{"formula": "Ti3Cu2Al4(001) surface", "sg": "C2/m", "case": "film 6.8 angstroms in thickness", "xc": "optB88-vdW", "mean density of states in a window of roughly ±0.2 eV centred on E_F [states/eV per atom]": 0.785}
{"formula": "Mg2Zn2Al(100) surface", "sg": "P4/mbm", "case": "film 9.9 angstroms in thickness", "xc": "r2SCAN", "mean density of states in a window of roughly ±0.2 eV centred on E_F [states/eV per atom]": 0.398}
{"formula": "MnIr5", "sg": "Cmmm", "case": "(010) surface, 17.0 Å film", "xc": "r2SCAN", "mean density of states in a window of roughly ±0.2 eV centred on E_F [states/eV per atom]": 0.952, "degree of spin polarisation around E_F [%]": 25.01, "maximum local spin moment [μ_B]": 3.212}
{"formula": "BaAuGa2", "sg": "Cmcm", "xc": "TASK", "mean density of states in a window of roughly ±0.2 eV centred on E_F [states/eV per atom]": 0.391}
{"formula": "Ta3W2Ru(110) surface", "sg": "P4/mmm", "case": "film 9.0 angstroms in thickness", "xc": "HSE06", "mean density of states in a window of roughly ±0.2 eV centred on E_F [states/eV per atom]": 0.572}
{"formula": "CaPt2AlGe", "sg": "P4/nmm", "xc": "HSE06", "mean density of states in a window of roughly ±0.2 eV centred on E_F [states/eV per atom]": 0.470}
{"formula": "SrCaPtAl(11-20) surface", "sg": "R3m", "case": "film 10.8 angstroms in thickness", "xc": "PBEsol", "mean density of states in a window of roughly ±0.2 eV centred on E_F [states/eV per atom]": 0.776}
{"formula": "HfNiGe", "sg": "P6_3mc", "xc": "PBEsol", "mean density of states in a window of roughly ±0.2 eV centred on E_F [states/eV per atom]": 0.247}
{"formula": "ZrIrP(100) surface", "sg": "Pnma", "case": "film 16.2 angstroms in thickness", "xc": "r2SCAN+SOC", "mean density of states in a window of roughly ±0.2 eV centred on E_F [states/eV per atom]": 0.283}
{"formula": "TiCuB", "sg": "Cmcm", "xc": "LDA", "mean density of states in a window of roughly ±0.2 eV centred on E_F [states/eV per atom]": 0.368}
{"formula": "Pt3Pd2Zn4", "sg": "P-3m1", "case": "(11-20) surface, 4.3 Å film", "xc": "PBEsol", "mean density of states in a window of roughly ±0.2 eV centred on E_F [states/eV per atom]": 0.432}
{"formula": "Zr4AuAg", "sg": "P4/mmm", "case": "(110) surface, 9.2 Å film", "xc": "r2SCAN", "mean density of states in a window of roughly ±0.2 eV centred on E_F [states/eV per atom]": 1.343}